Simulation summary

## Li4OI2 [I4/mmm, No. 139]
r²SCAN+D4 results
volume: 18.6 Å³/atom

## 6H-perovskite Ba3YRu2O9
DFT-r2SCAN results
energy of formation: -2.52 eV/atom

## AgZn2AlSe4 [I-4, No. 82]
DFT-r2SCAN results
net moment: 0.00 μB/atom

## HgGa2Te2 [R-3m]
DFT-HSE06 results
computed band gap: 0.68 eV

## In3AlN4 [Cm, No. 8]
DFT-HSE06 results
computed band gap: 1.47 eV

## CuBe2 [Fd-3m]
DFT-r2SCAN results
volume: 8.8 Å³/atom

## AgHC2O2 [P2_1/c, No. 14]
DFT-HSE06 results
computed band gap: 3.05 eV

## Y3IrO [Cmcm]
DFT-r2SCAN results
elongation of the equilibrium shape: 1.02
flatness of the equilibrium shape: 1.182
share of the equilibrium shape on its main form of face: 35 %
mean surface energy of the equilibrium shape: 1.05 J/m²
formation energy of a 5 nm particle: -1.514 eV per atom
sphericity of the equilibrium shape: 0.94